DFT results

monoclinic hafnium oxide (space group P21/c), N_{O}–Y_{Hf} pair, charge +3, spin 1/2, on the O site with 3 Hf at a mean 2.08 Å, about C1 symmetry, nucleus: Hf with 7 O at 2.02 to 2.26 Å and 1 N at 2.58 Å, 2.58 Å from the atom with the most spin / DD-PBE0 on HSE06 geometries (remark: the isotropic part lacks core polarization) / isotropic hyperfine coupling constant of ¹⁷⁷Hf 16.5 MHz / axial part (A∥ − A_iso)/2 of the ¹⁷⁷Hf hyperfine tensor 1.12 MHz